With DFT-r2SCAN, we obtain for CuAu5In (space group P2_1/m, No. 11) (slab: large) an adsorption energy E_ads of H at the r2SCAN level of -0.06 eV, a r2SCAN Ead(CO) of -0.74 eV and a r²SCAN adsorption energy difference ΔE_H − ΔE_CO of 0.68 eV.
With r2SCAN+U, we obtain for InWO4 (space group P2/c) a maximum magnetic moment on an individual atom of 0.42 Bohr magnetons, a saturation magnetization of 0.00 T and an energetic preference for ferromagnetism over the lowest-lying alternative ordering of -19.6 meV per magnetic atom.
With DFT-r2SCAN, we obtain for Hf5Ge4(101) surface (space group Pnma, No. 62) a surface energy σ of 1.68 J/m².
With DFT-PBEsol, we obtain for YScRh2Te2 (space group I-42d) a fixed-lattice dE_g/dT near 300 K of -0.084 meV/K, an optical dielectric constant ε∞ (PBEsol) of 16.70, a PBEsol static relative permittivity εr of 21.4 and an average energy of the IR-active phonons calculated with PBEsol of 25 meV.
Calculations on MgPtSi (space group Pnma, No. 62) with DFT-r2SCAN yield a bulk elastic modulus of 132 GPa.
Calculations on LiReO2F4 (space group P-42_1m, No. 113) with r2SCAN+rVV10 yield a magnetic moment of 0.00 μB/atom.
Calculations on CsTeOF5 (space group P1, No. 1) with DFT-HSE06 yield a computed smallest direct gap of 5.07 eV and a computed energy gap including spin-orbit interaction of 5.04 eV.
Calculations on MnGaAl2 (space group I4/mmm) with DFT-r2SCAN yield an rms group velocity of electrons at the Fermi energy of 5.49 10⁵ m/s, a plasma frequency for light polarized along a of 4.66 eV, a plasma frequency along the b axis of 4.66 eV and a plasma frequency ωp along c of 2.82 eV.
Calculations on Ca2PaN3 (space group C2/c, No. 15) with DFT-r2SCAN yield a shear modulus of 76 GPa and a Young's modulus of elasticity of 192 GPa.
With r2SCAN+rVV10, we obtain for ZnMnF6 (space group R-3, No. 148) a magnetic moment of 0.38 μB/atom. Experimentally, it has a saturation moment per atom of 0.359 μB (LiSbF6 type, 4.2 K, magnetization vs 1/H).
Calculations on pseudobrookite-type Sc2TiO5(110) surface (against: GaAs) with HSE06, as a correction to r2SCAN yield an ionization energy (HSE06) of 7.41 eV and an E_vac − EC (HSE06) of 2.48 eV.
Calculations on Ba2AuO3 (space group Cmcm) with r2SCAN+rVV10 yield a magnetic moment of 0.00 μB/atom.